Calculated properties

Within HSE06 ΔSCF on r2SCAN geometries, the Zr-H pair (Zr_Hf–Hᵢ) in baddeleyite-type HfO₂ (charge +1, atom: Hf with 7 O at 2.07 to 2.18 Å and 1 H at 2.35 Å, 2.4 Å from the defect) (remark: such values missed their lab check, which had only other elements; the frozen core may make Hf's shifts 10 to 20% too large) is found to have a ΔBE(Hf 4f) vs. defect-free bulk of 0.37 eV.

Within PBEsol ΔSCF on HSE06 geometries, a Hf atom (bonded to 6 O at 2.00 to 2.47 Å; 3.4 Å into the amorphous HfO2 from the interface) in a stack of HfO₂ on SiO₂ (both amorphous, model 2) (remark: atoms' shifts narrowly missed their lab check; one small model of the interface; the frozen core made Hf's shifts 21% too large in test molecules) is found to have a hafnium 4f binding energy minus its average over the interior of the amorphous HfO₂ layer of 0.45 eV, an initial-state (IS) term of the Hf 4f core-level shift (CLS) with the mean line inside the amorphous HfO₂ taken as zero of 0.42 eV and a total minus initial-state Hf 4f core-level shift (both relative to the mean line inside the amorphous HfO₂) of 0.03 eV.